First-principles data

Q: What does transition-state theory on ωB97M-V//r²SCAN+rVV10 with a CCSD(T) cluster correction give for the etch step (*Si)GeH2(OH) + HF(g) → *SiH + GeH2F(OH)(g) (HF breaking the last Ge-Si back bond) on Si(111) with one H bonded to every outermost Si atom (1.15 nm² supercell) (remark: r2SCAN+rVV10 missed its lab check on barriers)?
A: The log10(rate/s⁻¹) per free site, from the gas at 1 Torr and 25 °C is -26.4, the log10(rate/s⁻¹) per free site, from the gas at 1 Torr and 250 °C is -14.0, the log10(rate/s⁻¹) per free site, from the gas at 1 Torr and 600 °C is -7.2, the log10(k/s⁻¹) from the adsorbed state at 25 °C is -24.0, the log10(k/s⁻¹) from the adsorbed state at 250 °C is -8.3 and the log10(k/s⁻¹) from the adsorbed state at 600 °C is 0.0.